With rev-vdW-DF2//r2SCAN+rVV10, we obtain for the reaction O-H* + Hf(NMe2)4 → O-Hf(NMe2)3* + HNMe2 (Hf(NMe2)4 = tetrakis(dimethylamido)hafnium) at a full inhibitor layer of HCOOH (bound by HCOOH + OH* → CHO2* + H2O; 4.1 per nm²), less one molecule per cell, on a-SiO₂ with a surface OH coverage of 4.1 per nm² (supercell area of 1.45 nm²) (remark: not checked against measurements; from a constrained structure, not a true saddle; one patch of a glass that a learned potential made; the slab has a lower form) an ETS relative to the separated reactants of -0.79 eV and an activation barrier relative to the adsorbed state of 0.05 eV.